Within r2SCAN with a full core hole, an O atom (neighbours Ga at 1.86 Å (which has 4 O), Ga at 1.88 Å (4 O), Zn at 1.95 Å (4 O); 2.94 Å from the defect) at an O vacancy (charge +2; the missing O was bonded to 2 Ga and 1 Zn; nearest metals Ga at 2.3 Å, Ga at 2.5 Å, Ga at 2.6 Å, Zn at 3.1 Å and Ga at 3.4 Å) in amorphous Ga-Zn oxide (Ga:Zn = 2:1) (1 eV broadening, energy scale calibrated to ZnO's measured peak) (remark: such values missed their lab check; a learned potential made the glass) is found to have an oxygen K-edge XAS onset (0.25 Mb cross-section threshold) of 532.41 eV, a spectral centroid Ec of the oxygen K-edge absorption in the range 528 to 548 eV of 538.81 eV, an oxygen K-edge absorption peak energy (1st of 3 peaks) of 534.0 eV, an energy position of oxygen K-edge XANES peak 2 of 3 of 537.4 eV and a photon energy at the 3rd of 3 O K-edge absorption maxima of 539.6 eV.
An O atom (of a hydroxyl; neighbours Zn at 2.08 Å (which has 4 O), Zn at 2.08 Å (4 O), In at 2.17 Å (6 O); H at 0.987 Å; 0.99 Å from the defect) at interstitial H (charge +1; as a hydroxyl; nearest metals Zn at 2.5 Å, Zn at 2.5 Å, In at 2.6 Å, In at 2.7 Å and In at 2.8 Å) in amorphous oxide with a metal composition of In:Ga:Zn = 1:3:2 (spectral broadening 1 eV, measured ZnO peak used as the energy calibration standard) was studied in r2SCAN with a full core hole (remark: such values missed their lab check; a learned potential made the glass), where its oxygen K-edge XAS onset (0.25 Mb cross-section threshold) equals 533.82 eV, its spectral centroid Ec of the oxygen K-edge absorption in the range 528 to 548 eV equals 539.16 eV, its oxygen K-edge absorption peak energy (1st of 2 peaks) equals 536.7 eV and its energy position of oxygen K-edge XANES peak 2 of 2 equals 538.4 eV.
An O atom (neighbours Ga at 1.83 Å (which has 5 O), Ga at 1.90 Å (5 O), Zn at 2.18 Å (6 O)) in amorphous ternary oxide containing gallium and zinc in a mole ratio of 1 to 1 (non-defective cell, melt-quench realization 4, spectrum broadened by 1 eV, photon energies calibrated using the experimental ZnO peak) was studied in LAK with a full core hole on r2SCAN geometries (remark: such values missed their lab check; a learned potential made the glass), where its oxygen K-edge XAS onset (0.25 Mb cross-section threshold) equals 532.30 eV, its spectral centroid Ec of the oxygen K-edge absorption in the range 528 to 548 eV equals 538.57 eV, its oxygen K-edge absorption peak energy (1st of 2 peaks) equals 534.4 eV and its energy position of oxygen K-edge XANES peak 2 of 2 equals 541.2 eV.
Within r2SCAN with half a core hole, the mean spectrum of 8 random O atoms in amorphous In-Ga oxide (In:Ga = 2:1) (defect-free, quenched sample 1, 1 eV broadening, energy scale calibrated to ZnO's measured peak) (remark: such values missed their lab check; a learned potential made the glass) is found to have an oxygen K-edge XAS onset (0.25 Mb cross-section threshold) of 531.96 eV, a spectral centroid Ec of the oxygen K-edge absorption in the range 528 to 548 eV of 538.72 eV, an oxygen K-edge absorption peak energy (1st of 2 peaks) of 537.0 eV and an energy position of oxygen K-edge XANES peak 2 of 2 of 545.2 eV.
Within r2SCAN with a full core hole, an O atom (neighbours Zn at 1.91 Å (which has 4 O), Zn at 1.99 Å (4 O), Zn at 2.02 Å (4 O), Zn at 2.49 Å (5 O)) in amorphous ternary oxide containing gallium and zinc in a mole ratio of 1 to 5 (non-defective cell, melt-quench realization 7, spectrum broadened by 1 eV, photon energies calibrated using the experimental ZnO peak) (remark: such values missed their lab check; a learned potential made the glass) is found to have an oxygen K-edge XAS onset (0.25 Mb cross-section threshold) of 531.44 eV, a spectral centroid Ec of the oxygen K-edge absorption in the range 528 to 548 eV of 538.28 eV, an oxygen K-edge absorption peak energy (1st of 3 peaks) of 533.7 eV, an energy position of oxygen K-edge XANES peak 2 of 3 of 537.6 eV and a photon energy at the 3rd of 3 O K-edge absorption maxima of 539.7 eV.
An O atom (neighbours Ga at 1.82 Å (which has 4 O), Zn at 1.86 Å (3 O), Zn at 1.88 Å (3 O); 3.32 Å from the defect) at an O vacancy (charge 0; the missing O was bonded to 1 In, 1 Ga and 1 Zn; nearest metals In at 1.7 Å, Ga at 1.7 Å, Zn at 2.4 Å, Ga at 3.0 Å and Zn at 3.7 Å) in reduced-density amorphous InGaZnO4 (ρ = 4.75 g cm⁻³) (spectral broadening 1 eV, measured ZnO peak used as the energy calibration standard) was studied in r2SCAN with half a core hole (remark: such values missed their lab check; a learned potential made the glass), where its oxygen K-edge XAS onset (0.25 Mb cross-section threshold) equals 532.73 eV, its spectral centroid Ec of the oxygen K-edge absorption in the range 528 to 548 eV equals 539.18 eV, its oxygen K-edge absorption peak energy (1st of 2 peaks) equals 537.0 eV and its energy position of oxygen K-edge XANES peak 2 of 2 equals 542.9 eV.
Within r2SCAN with half a core hole, an O atom (of a hydroxyl; neighbours Ga at 1.89 Å (which has 4 O), Ga at 1.90 Å (4 O); H at 1.018 Å; 1.02 Å from the defect) at interstitial H (charge +1; as a hydroxyl; nearest metals Ga at 2.3 Å, Ga at 2.5 Å, Ga at 2.6 Å, Ga at 3.0 Å and Ga at 3.2 Å) in amorphous ternary oxide containing indium and gallium in a mole ratio of 1 to 5 (spectral broadening 1 eV, measured ZnO peak used as the energy calibration standard) (remark: such values missed their lab check; a learned potential made the glass) is found to have an oxygen K-edge XAS onset (0.25 Mb cross-section threshold) of 534.49 eV, a spectral centroid Ec of the oxygen K-edge absorption in the range 528 to 548 eV of 540.66 eV and an O K-edge XAS peak position (only peak) of 540.9 eV.
An O atom (neighbours In at 2.12 Å (which has 6 O), In at 2.18 Å (6 O), Zn at 2.20 Å (5 O), In at 2.28 Å (5 O)) in amorphous In-Zn oxide (In:Zn = 1:2) (defect-free, quenched sample 6, 1 eV broadening, energy scale calibrated to ZnO's measured peak) was studied in r2SCAN with a full core hole (remark: such values missed their lab check; a learned potential made the glass), where its oxygen K-edge XAS onset (0.25 Mb cross-section threshold) equals 531.22 eV, its spectral centroid Ec of the oxygen K-edge absorption in the range 528 to 548 eV equals 538.39 eV, its oxygen K-edge absorption peak energy (1st of 4 peaks) equals 532.7 eV, its energy position of oxygen K-edge XANES peak 2 of 4 equals 536.0 eV, its photon energy at the 3rd of 4 O K-edge absorption maxima equals 540.6 eV and its position of the 4th of 4 absorption peaks at the O K edge equals 545.9 eV.